Computed values

rhombohedral Ca4MgTe5(11-20) surface [R-3m], 4.4 Å thin film by HSEsol → theoretical band gap 2.8 eV
monoclinic CaCdI4 [C2/m] by BEEF-vdW → theoretical largest Eg near the Fermi energy 2.368 eV, theoretical ε(lowest unoccupied) − ε(highest occupied) 2.368 eV